reidite-type HfSiO4: theory against experiment

Lattice constant a: calculated: DFT-PBE 4.747 Å; DFT-r2SCAN 4.72 Å; DFT-PBEsol 4.72 Å | measured: 4.719 Å (scheelite type)
Density: calculated: DFT-r2SCAN 7.71 g/cm³; DFT (LDA) 7.95 g/cm³; r²SCAN0 7.83 g/cm³; PBE0 7.73 g/cm³; r²SCAN+rVV10 7.76 g/cm³; HSEsol 7.89 g/cm³; DFT-HSE06 7.73 g/cm³; DFT-PBE 7.583 g/cm³; DFT-PBEsol 7.749 g/cm³ | measured: 7.76 g/cm³ (scheelite type)
Lattice constant c: calculated: DFT-PBEsol 10.41 Å; DFT-r2SCAN 10.46 Å; DFT-PBE 10.52 Å | measured: 10.433 Å (scheelite type)